Computed values

## amorphous indium gallium zinc oxide with an atomic ratio of In:Ga:Zn = 1:4:1, Ga atom (bonded to 4 O at 1.81 to 1.93 Å), quenched sample no. 5, free of defects
LAK on r2SCAN geometries results
remark: such values missed their lab check; a learned potential made the glass
C_Q (e²qQ/h) of ⁷¹Ga: -12.7 MHz

## W-site Ni paired with a neighbouring Se vacancy in free-standing ML 2H-WSe2
DFT-HSE06 results
remark: such values missed their lab check
charge-state transition level (-/2-) referenced to the VBM: 2.24 eV
charge-state transition level (-/2-) under the CBM: -0.17 eV
(-1/-2) charge transition level relative to the vacuum level: -3.23 eV

## C in Fd-3m, Pt on C's site, charge -1, spin 3/2, about Td symmetry, nucleus: C with 4 C at 1.54 to 1.56 Å, 2.96 Å from the atom with the most spin, mean of 12 alike
DFT-HSE06 results
principal ¹³C hyperfine coupling constant of smallest magnitude: 4.44 MHz
A(¹³C) principal value (second largest in magnitude): 5.30 MHz
¹³C hyperfine tensor eigenvalue with the largest absolute value: 5.87 MHz
core-polarization contribution to the ¹³C isotropic hyperfine coupling constant: -0.61 MHz

## the reaction Co(iPr-amd)2* → Co(CH3CH(CH2)NC(CH3)NCH(CH3)CH3)(iPr-amd)* + H* on Co/Si-terminated CoSi(100) precovered with 10.2 H per nm², 1.56 nm² cell, iPr-amd: N,N'-diisopropylacetamidinate
harmonic transition-state theory on r2SCAN+rVV10//rev-vdW-DF2 results
remark: the same calculation in rev-vdW-DF2 missed its lab check on clean surfaces' barriers; the energy of spin polarization is rev-vdW-DF2's; the slab's lower magnetic state isn't used; may be too fast, as any rise to the separated fragments isn't counted; may be bound too weakly, as this method favours another spin
base-10 logarithm of the reaction probability per incident gas molecule at 300 °C, if not blocked by the layer: -1.8

## CF2 on hydroxyl-covered α-Al2O3 (0001) with μ1-OH and bridging OH densities of 5.1 and 5.1 nm⁻², respectively, coverage 0.73 per nm², reacted: CHF2 (with H from the surface, on O)
HSE06-D3//r2SCAN+rVV10 results
remark: not checked against measurements; other products may be lower
reactive chemisorption energy, gas-phase reference (negative = exothermic): -3.18 eV

## B diffusion along the Σ3 (110) twist grain boundary in bcc Mo
DFT-PBEsol results
remark: the same calculation in r2SCAN missed its lab check
total activation energy for diffusion along [1-12]: 1.63 eV
total activation energy for diffusion along [1-1-1]: 1.92 eV
minimum activation energy over directions, referenced to bulk diffusion: 0.40 eV
Q_gb,min − Q_bulk + E_seg: -0.84 eV

## the reaction AlH2* + CuI* → AlH2I* + Cu* on Al/Cu-terminated θ-CuAl2(101)
harmonic transition-state theory on optB88-vdW//rev-vdW-DF2 results
remark: the same calculation in rev-vdW-DF2 missed its lab check on barriers
log10 of the forward reaction rate per site in s⁻¹ at unit coverages and 200 °C: 9.9
log10 of the forward reaction rate per site in s⁻¹ at unit coverages and 300 °C: 10.3
log10 of the forward reaction rate per site in s⁻¹ at unit coverages and 400 °C: 10.5
300 °C reverse rate constant per site at unit coverages, log10(k/s⁻¹): 11.1

## W in Im-3m, cubic, large two-dimensional adatom island on the (211) face, unreconstructed, 2D Wulff shape at 0 K from steps along [-111], [01-1] and [0-11], where the [01-1] and [0-11] steps are those of surfaces tilted towards (111) and (100)
r2SCAN+rVV10 on rescaled PBEsol geometries results
remark: this method missed its lab check; not converged with the slab's thickness or the k-mesh; run without spin, though a magnetic state lies lower
ratio of maximum to minimum island width: 1.96
fraction of the island perimeter made up of steps along [-111]: 63 %
[01-1] step share of the island perimeter (step type of faces miscut towards (111)): 19 %
[0-11] step share of the island perimeter (step type of faces miscut towards (100)): 19 %

## α-quartz SiO2 in P3221, trigonal, substitutional Hf impurity at the Si site neighboring a substitutional Hf impurity at the Si site, charge -1, spin 1/2, about C1 symmetry, nucleus: Hf with 4 O at 1.93 to 1.96 Å, part of the defect, 3.04 Å from the atom with the most spin
DD-PBE0 on HSE06 geometries results
net unpaired spin inside the atomic Voronoi polyhedron: 0.250 electrons

## ZrCl4 precursor or reactant on an unpassivated β-Si3N4(10-10) surface, molecular adsorption, coverage 0.76 nm⁻²
r2SCAN+rVV10 results
remark: the gap nearly closes, so it's sensitive to the cell and method; at best metastable, as a reacted form is lower in r2SCAN+rVV10
total Bader charge summed over the adsorbate atoms, net of nuclear charge: 0.04 e
vacuum-level change caused by the adsorbate: -0.96 eV

## MgO in Fm-3m, B on Mg's site next to B on Mg's site, charge +1, spin 1/2, about C2 symmetry, nucleus: O with 1 B at 1.49 Å and 5 Mg at 2.10 to 2.38 Å, 1.49 Å from the atom with the most spin, mean of 2 alike
r2SCAN on HSE06 geometries results
remark: this charge is never the stable one
oxygen-17 quadrupole coupling constant (QCC): -4.40 MHz
net unpaired spin inside the atomic Voronoi polyhedron: 0.054 electrons

## clean Rh(111), C atom (in C4CrO4; bonded to O and Cr, and to Rh of the surface; C-O 1.17 Å, C-Cr 2.02 Å, C-surface Rh 2.03 Å) of reacted Cr(CO)6 (split into C4CrO4 (on Rh) and 2 × CO (on Rh)), surface coverage 1.01 nm⁻²
PBEsol ΔSCF on r2SCAN+rVV10 geometries results
remark: its lab check passed, but had no case like this; other products may be lower
C 1s binding energy (referenced to the Fermi level, calibrated to one measured line): 285.18 eV

## amorphous indium gallium zinc oxide with an atomic ratio of In:Ga:Zn = 2:1:3, In atom (neighbours O at 2.09, 2.21, 2.21, 2.23 and 2.37 Å; H at 1.88 Å; nearest metal Zn at 2.95 Å; 1.88 Å from the defect) at an O vacancy holding one H (charge -1; as H on metal; the missing O was bonded to 2 In, 1 Ga and 1 Zn; nearest metals In at 2.0 Å, In at 2.2 Å, Zn at 2.5 Å, Ga at 3.0 Å and Zn at 3.1 Å)
r2SCAN ΔSCF results
remark: not checked against measurements; a learned potential made the glass; metals trap two of the electrons, and in HSE06 such forms are almost never as stable as charge +1; without the cell's charged background, about 0.2 eV higher per unit of positive charge
indium 3d core-level binding energy minus its mean value in the film without defects: 0.05 eV

## CH2CCH2 on Al-terminated NiAl(100)
optB88-vdW//rev-vdW-DF2 results
remark: the same calculation in rev-vdW-DF2 missed its lab check on binding energies
harmonic Gibbs free energy of adsorption at 10 Pa and 200 °C: -1.52 eV
harmonic Gibbs free energy of adsorption at 10 Pa and 300 °C: -1.25 eV
harmonic Gibbs free energy of adsorption at 10 Pa and 400 °C: -0.98 eV

## amorphous In-Zn oxide (In:Zn = 2:1), In atom (bonded to 6 O; 3.01 Å from the defect) at an O vacancy with one H 3.1 Å away (charge -1; as H on metal; the missing O was bonded to 3 In; the metals nearest to the vacant site are In at 1.5 Å, In at 2.1 Å, In at 2.4 Å, Zn at 2.4 Å and In at 3.6 Å)
HSE06 on r2SCAN geometries results
remark: such values missed their lab check, which had only other elements; a learned potential made the glass; it may ionize in a larger cell; metals trap two of the electrons, and in HSE06 such forms are almost never as stable as charge +1; includes a lasting rearrangement of the glass
¹¹⁵In quadrupole coupling C_Q (eQV_zz/h): 137 MHz

## (100) silicon with a 2×1 dimer reconstruction and every dimer atom singly H-terminated, etch step (*Si)2(*SiH)Si• + COF2(g) → (*Si)2(*SiH)SiF + COF(g) (the dangling bond taking F from COF2), 1.18 nm² supercell
HSE06-D3(BJ)//r2SCAN+rVV10 with a ωB97M-V cluster correction results
remark: r2SCAN+rVV10 missed its lab check on barriers; semilocal DFT tends to lower or remove radicals' barriers
activation energy from the adsorbed state: 1.45 eV
ΔE_TS vs. isolated reactants: 1.25 eV
E_a,rev (from adsorbed products): 1.99 eV
overall energy barrier (largest increase from any state to a subsequent one, including desorption): 1.45 eV

## cubic SrTiO3 (Pm-3m) doped with Nb on 12.5% of the Ti sites (2.1×10²¹ cm⁻³), periodic dopants in charge state q = 0, undoped lattice parameters from r2SCAN
DFT-r2SCAN results
remark: not checked against measurements; forms that distort the whole host were lower
average linear lattice strain if the cell were allowed to relax: 0.444 %
fractional lattice constant change divided by dopant number density: 2.12 Å3
calculated bandgap shift caused solely by the dopants' lattice strain: -0.030 eV

## gas-phase dissociation ScCl2(NMe2)⁺ → ScCl(NMe2)⁺ + Cl
ωB97M-V//ωB97X-D3(BJ) results
remark: not checked against measurements
dissociation energy at 0 K: 3.16 eV

## α-TeO2 in P41212, tetragonal, substitutional Gd impurity at the Te site
DD-RSH-CAM results
nearest-neighbour distance d_NN of Gd (neighbour: O), charge +3: 2.24 angstrom
off-center distance of the Gd dopant, charge state +3: 1.01 angstrom
nearest-neighbour distance d_NN of Gd (neighbour: O), charge +2: 2.27 angstrom
off-center distance of the Gd dopant, charge state +2: 0.94 angstrom
nearest-neighbour distance d_NN of Gd (neighbour: O), charge +1: 2.24 angstrom
off-center distance of the Gd dopant, charge state +1: 0.67 angstrom

## HfO2 on Ge(001), Ge atom (bonded to 1 F at 1.78 Å and 3 Ge at 2.45 to 2.46 Å; bonded to the added F; 0.7 Å into the Ge from the interface) at a Ge dangling bond (backed by three Ge) with added F (charge 0; 0.1 Å into the amorphous HfO2 from the interface) in a stack
r2SCAN ΔSCF on HSE06 geometries results
remark: atoms' shifts narrowly missed their lab check; one small model of the interface; includes a wider rearrangement of the stack; atoms move off their sites
defect-induced shift in the Ge 2p binding energy of the same atom: 0.35 eV

## Mo3Si in Pm-3n, cubic, Br interstitial defect, minimum-energy Br site, neighbors: 1 Si and 3 Mo, Si dislodged from host lattice sites, HBr precursor giving off H2
DFT-r2SCAN results
remark: not checked against measurements; the small cell strains the interstitial, raising its energy
dissolution energy neglecting zero-point vibrations: 10.62 eV
ZPE-corrected solution energy: 10.64 eV

## amorphous In2O3, In atom (bonded to 6 O; 3.85 Å from the defect) at an O vacancy holding one H (charge +1; as H on metal; the missing O was bonded to 4 In; nearest metals In at 1.9 Å, In at 2.2 Å, In at 2.2 Å, In at 2.7 Å and In at 3.4 Å)
HSE06 on r2SCAN geometries results
remark: such values missed their lab check, which had only other elements; a learned potential made the glass
¹¹⁵In quadrupole coupling C_Q (eQV_zz/h): 189 MHz

## GaN(10-10) with all top-layer Ga and N atoms singly terminated by OH and H, respectively, etch step *Ga + *NH2 + HBr(g) → *Ga-Br + NH3(g) (HBr turning NH2 into NH3; once the site has reacted with 1 HBr), 0.99 nm² supercell
r2SCAN+rVV10 results
remark: other bonds change too
equilibrium length of the product's new Ga-Br bond: 2.47 angstrom

## amorphous indium gallium zinc oxide with an atomic ratio of In:Ga:Zn = 1:1:4, O atom (of those within 4 Å) whose 1s level changes most at interstitial H (charge -1)
LAK on r2SCAN geometries results
remark: such values missed their lab check; a learned potential made the glass; some sites include a lasting rearrangement of the glass; most sites probably have a lower form
mean absolute nuclear quadrupole coupling constant C_Q of oxygen-17 across 24 sites: 3.20 MHz
smallest absolute ¹⁷O quadrupole coupling constant C_Q among 24 sites: 0.90 MHz
highest absolute value of C_Q(¹⁷O) across 24 sites: 4.57 MHz
1σ scatter of absolute ¹⁷O C_Q values over 24 sites: 1.02 MHz
average magnitude of C_Q = e²qQ/h for ¹⁷O over the 3 sites with a bonding environment of 1 Ga and 3 Zn: 2.45 MHz
size of the quadrupole coupling C_Q of ¹⁷O, mean over the 3 sites where it's bonded to 1 In, 1 Ga and 1 Zn: 4.27 MHz